* ScPt2Ga2 in P2_1/m: r2SCAN DOS(EF) 0.32 per eV per atom